Simulation summary

Task: estimate the r²SCAN result for Rh12Sc2P7 (P-6).
Answer: unscreened plasma energy of the conduction electrons 2.23 eV, smallest principal value of unscreened ħω_p 1.85 eV, first (lowest) plasmon energy 21.40 eV, solar energy absorption of an opaque layer 48 %, visible light transmittance of a 10 nm film 22 % and width of the photon-energy range with hyperbolic dispersion 0.00 eV

Q: What does r²SCAN+rVV10 give for LaYRu (I4mm)?
A: The unscreened plasma energy of the conduction electrons is 2.43 eV, the first (lowest) plasmon energy is 11.64 eV, the solar energy absorption of an opaque layer is 43 %, the visible light transmittance of a 10 nm film is 25 %, the width of the photon-energy range with hyperbolic dispersion is 0.00 eV and the average interband contribution to Im(ε) in the 800–2500 nm range is 41.

Task: estimate the r²SCAN+rVV10 result for Zr2AsSe6 (C2/m).
Answer: unscreened plasma energy of the conduction electrons 1.90 eV, smallest principal value of unscreened ħω_p 1.21 eV, first (lowest) plasmon energy 18.88 eV, solar energy absorption of an opaque layer 65 %, visible light transmittance of a 10 nm film 47 % and width of the photon-energy range with hyperbolic dispersion 0.00 eV

Task: estimate the r²SCAN result for Ti3Se (I-4).
Answer: unscreened plasma energy of the conduction electrons 1.50 eV, smallest principal value of unscreened ħω_p 1.23 eV, first (lowest) plasmon energy 19.88 eV, −Re(ε)/Im(ε) at a wavelength of 633 nm 0.02, solar energy absorption of an opaque layer 42 % and visible light transmittance of a 10 nm film 21 %

Q: What does r²SCAN give for Zn2Cu3Ca2 (C2/m)?
A: The unscreened plasma energy of the conduction electrons is 5.52 eV, the smallest principal value of unscreened ħω_p is 3.59 eV, the first (lowest) plasmon energy is 11.03 eV, the −Re(ε)/Im(ε) at a wavelength of 633 nm is 1.4, the solar energy absorption of an opaque layer is 29 % and the visible light transmittance of a 10 nm film is 47 %.

Q: What does r²SCAN give for Zn4Au2Mg (R-3m)?
A: The unscreened plasma energy of the conduction electrons is 7.78 eV, the smallest principal value of unscreened ħω_p is 5.98 eV, the first (lowest) plasmon energy is 10.23 eV, the −Re(ε)/Im(ε) at a wavelength of 633 nm is 1.4, the solar energy absorption of an opaque layer is 21 % and the visible light transmittance of a 10 nm film is 35 %.

Q: What does r²SCAN+rVV10 give for La4SbS3 (Pmmm)?
A: The unscreened plasma energy of the conduction electrons is 4.20 eV, the smallest principal value of unscreened ħω_p is 3.29 eV, the first (lowest) plasmon energy is 11.35 eV, the solar energy absorption of an opaque layer is 54 %, the visible light transmittance of a 10 nm film is 67 % and the width of the photon-energy range with hyperbolic dispersion is 0.00 eV.

Q: What does r²SCAN give for antiperovskite InMn3N?
A: The unscreened plasma energy of the conduction electrons is 4.35 eV, the first (lowest) plasmon energy is 14.18 eV, the solar energy absorption of an opaque layer is 48 %, the visible light transmittance of a 10 nm film is 34 % and the average interband contribution to Im(ε) in the 800–2500 nm range is 19.

Task: estimate the r²SCAN result for Rh2ThGe2 (I4/mmm).
Answer: unscreened plasma energy of the conduction electrons 3.79 eV, smallest principal value of unscreened ħω_p 3.19 eV, first (lowest) plasmon energy 15.75 eV, solar energy absorption of an opaque layer 47 %, visible light transmittance of a 10 nm film 30 % and width of the photon-energy range with hyperbolic dispersion 0.00 eV

Q: What does r²SCAN+rVV10 give for La8As3TeSe4 (R-3m)?
A: The unscreened plasma energy of the conduction electrons is 3.48 eV, the smallest principal value of unscreened ħω_p is 3.35 eV, the first (lowest) plasmon energy is 1.58 eV, the extent of the optically clear region above the plasmon energy is 0.03 eV, the solar energy absorption of an opaque layer is 56 % and the visible light transmittance of a 10 nm film is 70 %.

Q: What does r²SCAN give for CrNiN2 (I-42d)?
A: The unscreened plasma energy of the conduction electrons is 2.78 eV, the smallest principal value of unscreened ħω_p is 2.71 eV, the first (lowest) plasmon energy is 10.41 eV, the solar energy absorption of an opaque layer is 50 %, the visible light transmittance of a 10 nm film is 25 % and the width of the photon-energy range with hyperbolic dispersion is 0.00 eV.

Q: What does r²SCAN give for Ga3La (P6_3/mmc)?
A: The unscreened plasma energy of the conduction electrons is 3.95 eV, the smallest principal value of unscreened ħω_p is 2.89 eV, the first (lowest) plasmon energy is 13.21 eV, the −Re(ε)/Im(ε) at a wavelength of 633 nm is 0.46, the solar energy absorption of an opaque layer is 36 % and the visible light transmittance of a 10 nm film is 20 %.

Q: What does r²SCAN give for SnCu5Pd6 (Cmmm)?
A: The unscreened plasma energy of the conduction electrons is 4.70 eV, the smallest principal value of unscreened ħω_p is 4.54 eV, the −Re(ε)/Im(ε) at a wavelength of 633 nm is 0.55, the solar energy absorption of an opaque layer is 35 %, the visible light transmittance of a 10 nm film is 29 % and the width of the photon-energy range with hyperbolic dispersion is 0.00 eV.

Task: estimate the r²SCAN result for Sn2PtPd2Rh (Pmc2_1).
Answer: unscreened plasma energy of the conduction electrons 3.01 eV, smallest principal value of unscreened ħω_p 2.47 eV, first (lowest) plasmon energy 16.72 eV, −Re(ε)/Im(ε) at a wavelength of 633 nm 0.23, solar energy absorption of an opaque layer 40 % and visible light transmittance of a 10 nm film 27 %

Q: What does r²SCAN give for ZrPtZn11 (C2/m)?
A: The unscreened plasma energy of the conduction electrons is 4.91 eV, the smallest principal value of unscreened ħω_p is 4.27 eV, the first (lowest) plasmon energy is 13.38 eV, the −Re(ε)/Im(ε) at a wavelength of 633 nm is 0.22, the solar energy absorption of an opaque layer is 36 % and the visible light transmittance of a 10 nm film is 24 %.

Task: estimate the r²SCAN result for GaAuHf6 (Pm-3).
Answer: unscreened plasma energy of the conduction electrons 3.08 eV, first (lowest) plasmon energy 16.32 eV, −Re(ε)/Im(ε) at a wavelength of 633 nm 0.40, solar energy absorption of an opaque layer 35 %, visible light transmittance of a 10 nm film 18 % and average interband contribution to Im(ε) in the 800–2500 nm range 51

Task: estimate the r²SCAN result for Ti4ZnN3 (P6_3/mmc).
Answer: unscreened plasma energy of the conduction electrons 3.12 eV, smallest principal value of unscreened ħω_p 2.62 eV, first (lowest) plasmon energy 13.71 eV, −Re(ε)/Im(ε) at a wavelength of 633 nm 0.20, solar energy absorption of an opaque layer 39 % and visible light transmittance of a 10 nm film 26 %

Q: What does r²SCAN give for AlLu2Si2 (Immm)?
A: The unscreened plasma energy of the conduction electrons is 4.53 eV, the smallest principal value of unscreened ħω_p is 3.33 eV, the first (lowest) plasmon energy is 16.23 eV, the solar energy absorption of an opaque layer is 48 %, the visible light transmittance of a 10 nm film is 23 % and the width of the photon-energy range with hyperbolic dispersion is 0.00 eV.

Task: estimate the r²SCAN result for Mg4ZnGa5 (P4/mmm).
Answer: unscreened plasma energy of the conduction electrons 9.38 eV, smallest principal value of unscreened ħω_p 8.08 eV, first (lowest) plasmon energy 13.37 eV, −Re(ε)/Im(ε) at a wavelength of 633 nm 3.6, solar energy absorption of an opaque layer 12 % and visible light transmittance of a 10 nm film 29 %

Q: What does r²SCAN give for In5Ag (P4/mmm)?
A: The unscreened plasma energy of the conduction electrons is 9.42 eV, the smallest principal value of unscreened ħω_p is 9.00 eV, the first (lowest) plasmon energy is 10.91 eV, the −Re(ε)/Im(ε) at a wavelength of 633 nm is 2.5, the solar energy absorption of an opaque layer is 10 % and the visible light transmittance of a 10 nm film is 16 %.

Q: What does r²SCAN give for SnGaZn11 (C2/m)?
A: The unscreened plasma energy of the conduction electrons is 6.95 eV, the smallest principal value of unscreened ħω_p is 6.45 eV, the first (lowest) plasmon energy is 12.85 eV, the −Re(ε)/Im(ε) at a wavelength of 633 nm is 1.8, the solar energy absorption of an opaque layer is 13 % and the visible light transmittance of a 10 nm film is 10 %.

Task: estimate the r²SCAN+rVV10 result for Sn6SbSe3S2 (C2/m).
Answer: unscreened plasma energy of the conduction electrons 3.15 eV, smallest principal value of unscreened ħω_p 2.63 eV, first (lowest) plasmon energy 15.60 eV, solar energy absorption of an opaque layer 42 %, visible light transmittance of a 10 nm film 11 % and width of the photon-energy range with hyperbolic dispersion 0.00 eV

Task: estimate the r²SCAN result for Mg8CuAg2 (C2/m).
Answer: unscreened plasma energy of the conduction electrons 6.37 eV, smallest principal value of unscreened ħω_p 5.52 eV, first (lowest) plasmon energy 10.31 eV, −Re(ε)/Im(ε) at a wavelength of 633 nm 1.4, solar energy absorption of an opaque layer 19 % and visible light transmittance of a 10 nm film 21 %

Task: estimate the r²SCAN result for CaYPdCu (Amm2).
Answer: unscreened plasma energy of the conduction electrons 4.17 eV, smallest principal value of unscreened ħω_p 3.37 eV, first (lowest) plasmon energy 11.23 eV, −Re(ε)/Im(ε) at a wavelength of 633 nm 0.46, solar energy absorption of an opaque layer 38 % and visible light transmittance of a 10 nm film 36 %

Task: estimate the r²SCAN result for AlMn2Hf2 (P4/mbm).
Answer: unscreened plasma energy of the conduction electrons 3.91 eV, smallest principal value of unscreened ħω_p 3.25 eV, first (lowest) plasmon energy 16.44 eV, −Re(ε)/Im(ε) at a wavelength of 633 nm 0.04, solar energy absorption of an opaque layer 42 % and visible light transmittance of a 10 nm film 21 %

Q: What does r²SCAN give for Ga8AuAg2 (C2/m)?
A: The unscreened plasma energy of the conduction electrons is 6.12 eV, the smallest principal value of unscreened ħω_p is 5.14 eV, the first (lowest) plasmon energy is 12.97 eV, the −Re(ε)/Im(ε) at a wavelength of 633 nm is 0.85, the solar energy absorption of an opaque layer is 21 % and the visible light transmittance of a 10 nm film is 13 %.

Task: estimate the r²SCAN result for Ga2RuMgSr (P4/mmm).
Answer: unscreened plasma energy of the conduction electrons 3.03 eV, smallest principal value of unscreened ħω_p 2.97 eV, first (lowest) plasmon energy 0.78 eV, interband absorption onset energy 0.63 eV, extent of the optically clear region above the plasmon energy 0.00 eV and solar energy absorption of an opaque layer 62 %

Q: What does r²SCAN give for Ti2RhSe4 (C2/m)?
A: The unscreened plasma energy of the conduction electrons is 2.73 eV, the smallest principal value of unscreened ħω_p is 2.44 eV, the first (lowest) plasmon energy is 7.69 eV, the −Re(ε)/Im(ε) at a wavelength of 633 nm is 0.00, the solar energy absorption of an opaque layer is 51 % and the visible light transmittance of a 10 nm film is 40 %.

Q: What does r²SCAN give for SnZnLaH (P4/nmm)?
A: The unscreened plasma energy of the conduction electrons is 2.12 eV, the smallest principal value of unscreened ħω_p is 1.50 eV, the first (lowest) plasmon energy is 13.31 eV, the solar energy absorption of an opaque layer is 47 %, the visible light transmittance of a 10 nm film is 18 % and the width of the photon-energy range with hyperbolic dispersion is 0.00 eV.

Task: estimate the r²SCAN result for AgPd4Ni (P4/mmm).
Answer: unscreened plasma energy of the conduction electrons 6.03 eV, smallest principal value of unscreened ħω_p 5.24 eV, −Re(ε)/Im(ε) at a wavelength of 633 nm 0.71, solar energy absorption of an opaque layer 29 %, visible light transmittance of a 10 nm film 25 % and width of the photon-energy range with hyperbolic dispersion 0.00 eV

Task: estimate the r²SCAN result for Zn3AuAg4Ba2 (P-4m2).
Answer: unscreened plasma energy of the conduction electrons 4.68 eV, smallest principal value of unscreened ħω_p 4.02 eV, first (lowest) plasmon energy 7.63 eV, −Re(ε)/Im(ε) at a wavelength of 633 nm 0.56, solar energy absorption of an opaque layer 30 % and visible light transmittance of a 10 nm film 29 %

Q: What does r²SCAN give for Zn3PdZr2 (Fmmm)?
A: The unscreened plasma energy of the conduction electrons is 4.30 eV, the smallest principal value of unscreened ħω_p is 2.57 eV, the first (lowest) plasmon energy is 14.40 eV, the −Re(ε)/Im(ε) at a wavelength of 633 nm is 0.42, the solar energy absorption of an opaque layer is 38 % and the visible light transmittance of a 10 nm film is 21 %.